formula, space group, method, remark, top optical phonon [cm⁻¹]
VCsCl6, "C2/m, #12", r²SCAN, without LO-TO splitting, 347